Simulation summary

Within HSE06, the carbon interstitial (C_i) in the vicinity of the SiO₂–4H-SiC(112̄0) interface (depth 0.7 Å in 4H-SiC (interface 2), coordination 1C+3Si for q = +2, 1C+3Si for q = -2) (remark: one site in one model; the defect moves or rebonds away from this site) is found to have a net spin polarization N↑ − N↓ in charge state 0 of 0.00 Bohr magnetons, a d_min of the C atom (bond to C, q = 0) of 1.597 angstrom and an atomic charge of C in the intrinsic atomic orbital basis, charge state 0 of -0.78 e.